Computed values

ZnO, B(O) defect by r²SCAN -> dNN(B–O) at q = +5 1.40 Å, off-center displacement of B (charge state +5) 3.08 Å, off-center displacement of B (charge state +3) 3.11 Å